Computed values

1. pentavanadium octasulfide (C2/m), vanadium-site Bi (site 1 of 3), 1 in 10: r2SCAN total magnetic moment per cell 16 Bohr magnetons, maximum local spin moment 2.005 Bohr magnetons